{"compound": "PdNi", "space_group": "#187", "method": "PBE", "incompressibility [GPa]": 171}
{"compound": "Al4AsP3", "space_group": "P-43m", "method": "PET-MAD-S 1.6+D3(BJ) (machine-learned potential)", "incompressibility [GPa]": 79}
{"compound": "Cu3In2AlO6", "space_group": "C2/m", "method": "PBEsol", "incompressibility [GPa]": 148}
{"compound": "ordered Cs0.5Li0.5Cl", "space_group": "#129", "method": "PBE", "incompressibility [GPa]": 18}
{"compound": "ordered InAs0.6Sb0.4", "space_group": "#119", "method": "PBEsol", "incompressibility [GPa]": 50}
{"compound": "TaW3", "space_group": "Fm-3m", "method": "PET-MAD-S 1.6 (machine-learned potential)", "incompressibility [GPa]": 212}
{"compound": "ordered Ge0.375Sn0.25Si0.375", "space_group": "#8", "method": "PET-MAD-S 1.6 (machine-learned potential)", "incompressibility [GPa]": 60}
{"compound": "TaNb2Ge6", "space_group": "#21", "method": "PET-MAD-S 1.6 (machine-learned potential)", "incompressibility [GPa]": 139}
{"compound": "Ni3Al5", "space_group": "#123", "method": "MACE-MPA-0 (machine-learned potential)", "incompressibility [GPa]": 128}
{"compound": "Be2Zn2Se3Te", "space_group": "Pmm2", "method": "PBE", "incompressibility [GPa]": 61}
{"compound": "Co2Ni", "space_group": "#164", "method": "SevenNet-0 (machine-learned potential)", "incompressibility [GPa]": 174}
{"compound": "AgCu2Sn", "space_group": "Cmcm", "method": "PBEsol", "incompressibility [GPa]": 117}
{"compound": "IrCoSi2", "space_group": "#4", "method": "PBE", "incompressibility [GPa]": 237}
{"compound": "Ba2Mg4PbSb3", "space_group": "#115", "method": "PET-OMat-S (machine-learned potential)", "incompressibility [GPa]": 35}
{"compound": "ordered In0.2Ga0.8As0.8Sb0.2", "space_group": "#160", "method": "PBEsol", "incompressibility [GPa]": 61}
{"compound": "LaLuSc2Al4O12", "space_group": "#12", "method": "MACE-MPA-0 (machine-learned potential)", "incompressibility [GPa]": 166}
{"compound": "ordered Zn0.75Cd0.25Te", "space_group": "#215", "method": "PET-OMat-S (machine-learned potential)", "incompressibility [GPa]": 41}
{"compound": "LaLuY2O6", "space_group": "Cm", "method": "MACE-MPA-0+D3(BJ) (machine-learned potential)", "incompressibility [GPa]": 132}
{"compound": "YSc4AlN6", "space_group": "#12", "method": "PET-MAD-S 1.6 (machine-learned potential)", "incompressibility [GPa]": 189}
{"compound": "ordered Sr1.5Ca0.5HgSn", "space_group": "#115", "method": "PET-MAD-S 1.6 (machine-learned potential)", "incompressibility [GPa]": 39}
{"compound": "ScGa2Al3N6", "space_group": "#12", "method": "PBEsol", "incompressibility [GPa]": 239}
{"compound": "CsKPdBr4", "space_group": "#47", "method": "PBE", "incompressibility [GPa]": 9}
{"compound": "Si4GeC3", "space_group": "P-43m", "method": "PET-OMat-S (machine-learned potential)", "incompressibility [GPa]": 155}
{"compound": "KMo2AgC2", "space_group": "P-6m2", "method": "PET-OMat-S (machine-learned potential)", "incompressibility [GPa]": 103}
{"compound": "Sn2GeS3Se3", "space_group": "#157", "method": "PBE+D3(BJ)", "incompressibility [GPa]": 36}
{"compound": "ordered Hf0.75Zr0.25NCl", "space_group": "#8", "method": "SevenNet-l3i5+D3(BJ) (machine-learned potential)", "incompressibility [GPa]": 59}
{"compound": "ordered Sn0.5Ge0.25Si0.25", "space_group": "#160", "method": "PBE", "incompressibility [GPa]": 50}
{"compound": "Ca2MgCdN2I2", "space_group": "Cmm2", "method": "PET-OMat-S (machine-learned potential)", "incompressibility [GPa]": 39}
{"compound": "Hf5MnAs4", "space_group": "C2/m", "method": "SevenNet-l3i5 (machine-learned potential)", "incompressibility [GPa]": 126}
{"compound": "ordered CsPbI2.5Br0.5", "space_group": "#139", "method": "PET-OMAD-S+D3(BJ) (machine-learned potential)", "incompressibility [GPa]": 19}
{"compound": "ordered Na5InSe1.5S2.5", "space_group": "#1", "method": "MACE-MPA-0 (machine-learned potential)", "incompressibility [GPa]": 23}
{"compound": "indium antimonide", "measured": "bulk modulus 47 GPa (zincblende)", "method": "SevenNet-l3i5 (machine-learned potential)", "incompressibility [GPa]": 38}